* CaCdNb4O12 (C2/m): r2SCAN meta-GGA (remark: doubtful: the cell and its end members may not have kept one structure) energy relative to the composition-weighted average of CaNb2O6 and CdNb2O6 in their P-31m forms 1.387 meV per atom
* Ti5GeSb2 (I4/mcm), (101) slab, 11.5 Å thin film: HSE06 hybrid DFT calculated band gap E_g 0.00 eV
* Mg4Pt2GaGe (P-6m2), (11-20) slab, 10.9 Å thin film: r2SCAN meta-GGA ⟨d_NN⟩ 2.626 Å, geometric slab thickness excluding atomic radii 9.069 Å, min. internuclear distance 2.397 Å
* CrFeAs (P-62m), Ni substituting for Cr, 1 in 9: DFT (PBEsol) (remark: not the ground state) N(E) within ~0.4 eV of E_F 1.040 states/eV per atom, electron spin polarization in an energy window around E_F 22.07 %, total spin magnetic moment of the cell 17.37 μ_B, largest atomic spin magnetic moment 2.133 μ_B
* ordered In0.5Al0.5P0.5As0.5 (P1): r2SCAN meta-GGA a-axis length 4.087 Å, cell length b 7.076 Å, unit-cell parameter c 7.084 Å
* LiZnBO3 (P-1): r2SCAN meta-GGA a-axis length 5.060 Å, cell length b 6.004 Å, unit-cell parameter c 7.991 Å
* La2Cu4Zn3Ga (P-4m2): TM N(E) within ~0.4 eV of E_F 0.661 states/eV per atom
* Pd4Ag5 (C2/m): r2SCAN meta-GGA a-axis length 8.913 Å, cell length b 4.028 Å, unit-cell parameter c 8.487 Å
* ZrTiMo2Ge2 (Pmn21): DFT-LDA N(E) within ~0.4 eV of E_F 0.541 states/eV per atom
* Au5Al (P-62m): r2SCAN-L (remark: doubtful: the k-mesh, or the interpolation on it, may be too coarse) N(E) within ~0.2 eV of E_F 0.294 states/eV per atom
* Y6BSe3S2 (C2/m): HISS N(E) within ~0.4 eV of E_F 0.291 states/eV per atom
* AgZnCdGaTe4 (Pm): DFT (PBEsol) S-wave velocity of the polycrystalline material 1.626 km s⁻¹, Debye temperature from elastic constants 174.1 K
* MgLaCu2Al (I-4m2), (100) slab, 6.2 Å thin film: TM (remark: doubtful: it includes the strain energy of another functional's geometry) surface energy γ 1.34 J m-2
* Y2AgZn3Ga4 (P-4m2), In substituting for Zn (4-fold site), 1 in 12: PET-OMAD-S (machine-learned potential) substitution energy E_sub 0.17 eV
* ZrCo4Ge6 (I-42m): DFT (PBEsol) lowest optical phonon frequency at Γ (imaginary shown as negative) 86.18 1/cm
* CsMg2Cd2As3 (Pmmm), neutral As interstitial, 32-atom cell: HSE06 hybrid DFT (remark: doubtful) total spin magnetic moment of the cell 0.000 μ_B, largest atomic spin magnetic moment 0.000 μ_B
* ordered AlP0.6Sb0.4 (Imm2), (100) slab, 8.1 Å thin film: DFT (PBEsol) surface energy γ 0.75 J m-2
* Ta2Nb5 (I4/mmm), neutral niobium vacancy defect (VNb) (site 3 of 3), 35-atom supercell, Nb-rich conditions: GAM (remark: doubtful: it includes the strain energy of another functional's geometry) energy of formation 4.34 eV
* LiAg2BiCl6 (R3), neutral Ag vacancy (site 2 of 2), 30-atom cell: r2SCAN meta-GGA avg. 1NN radial relaxation around the defect (+ outward, − inward) 0.017 Å, displacement d_max of the most displaced host atom 0.312 Å
* GdAu2Si2 (I4/mmm), (100) surface, 4.2 Å film: HSE12s total magnetic moment per atom 1.43 μB per atom
* Cs2HfBr5I (I4mm): vdW-DF-cx calculated band gap E_g 2.56 eV
* Sr2TeBr2 (P-3m1): DD-r2SCANH calculated widest gap in the density of states around E_F 4.565 eV, calculated energy gap between occupied and unoccupied states 4.565 eV
* MnBi2S4 (I4_1/amd): MS1 largest atomic spin magnetic moment 4.249 μ_B
* Zr3ZnO (Cmcm), (110) slab, 6.5 Å thin film: DFT (PBEsol) N(E) within ~0.2 eV of E_F 1.096 states/eV per atom
* Ba2TiRuO6 (P4/mmm), neutral titanium-on-barium antisite (TiBa), 30-atom supercell, referenced to the pure elements: DFT (PBEsol) (remark: doubtful) energy of formation 2.20 eV
* Bi2Se3O10 (C2/c), arsenic substitutional on selenium (AsSe) (3-fold site), on 1 of 6 sublattice sites: AM05 calculated widest gap in the density of states around E_F 2.384 eV, calculated energy gap between occupied and unoccupied states 0.633 eV
* Cu2ZrTe3 (C2/m): r2SCAN meta-GGA average volume per atom 25.5 Å^3/atom
* ordered HfTa2Si0.5Ge1.5 (Amm2): r2SCAN meta-GGA formation energy from the elements -0.52 eV/atom
* Sr2Pd2Ga (Fdd2), (100) surface, 10.1 Å film: SG4 (remark: doubtful: it includes the strain energy of another functional's geometry) surface energy γ 0.98 J m-2
* CdZn2SeTe2 (I-4m2), (100) slab, 8.6 Å thin film: PBEsol+D3 electron affinity 3.79 eV
* KMo2O2Cl7 (C2/c): WC largest atomic spin magnetic moment 0.799 μ_B
* AgAuIn4 (I422): HSE03 (remark: doubtful) N(E) within ~0.4 eV of E_F 0.314 states/eV per atom